Simulation summary

[TASK] Si on C's site near the interface of SiO2 on 4H-SiC(1-100), 5.6 Å into the 4H-SiC from interface 2, at a site bonded to 4 Si (remark: one site in one model; the same calculation in HSE06 missed its lab check): effective correlation energy U (charge +1) = 0.48 eV